Calculated properties

At the SevenNet-0 (machine-learned potential) level, the Co<sub>2</sub>AgCu(010) surface in Cm (3.9 Å film) shows an E<sub>surf</sub> of 1.7 J/m².
At the r2SCAN+rVV10 level, a 2D sheet of ordered BiSbSe<sub>1.5</sub>Te<sub>1.5</sub> in Cm (1 layer) (remark: doubtful) shows an ionization potential of 5.8 eV.